Calculated properties

* melt-quenched amorphous InGaZnO4 (quench rate 270 K/ps), O atom (bonded to 2 In and 1 Zn; 3.44 Å from the defect) at an O vacancy (charge +2; the missing O was bonded to 3 In; nearest metals In at 2.3 Å, In at 2.5 Å, In at 2.7 Å, In at 3.2 Å and Ga at 3.5 Å): r²SCAN (remark: such values missed their lab check; a learned potential made the glass) C_Q (e²qQ/h) of ¹⁷O 4.81 MHz, EFG tensor asymmetry 0.16